formula	space group	system	method	remark	result
ZrMoN₂	P-3m1	-	DFT-LDA	doubtful	mean density of states in a window of roughly ±0.2 eV centred on EF 0.335 states/eV per atom
tetragonal SrSnO₃	I4/mcm	-	GGA-PBE	-	energy relative to the Imma phase 5.56 meV atom⁻¹
LaRhSi3	I4mm	+2.4% shear strain between [100] and [001]	GGA-PBEsol	without LO-TO splitting	highest phonon wavenumber at q = 0 (without LO–TO splitting) 370 cm⁻¹
L12 AuAg₃	Pm-3m	-	GGA-PBEsol	-	mean atomic volume 17 A^3/atom